Calculated properties

MgSnTeO6 (P-31c) by r2SCAN with spin–orbit coupling → valence-band spin splitting Δ$_v$ 0.00 meV, k-linear spin-splitting coefficient of the valence band 0.00 eV Å, spin-splitting energy ΔE (CB) 0.00 meV, spin-splitting strength α in the conduction band 0.00 eV Å
Mg$_6$AuZn$_2$ intermetallic (P$\bar{3}$m1) by r²SCAN → plasma frequency 6.55 eV, v$_F$,rms 10.2 ×10⁵ m/s, bulk resistivity × electron mean free path 12.3 ×10⁻¹⁶ Ω m², lowest plasma frequency ω$_p$ 5.92 eV, Drude plasma energy (maximum over directions) 6.85 eV, ρ × λ (best axis) 11.4 ×10⁻¹⁶ Ω m²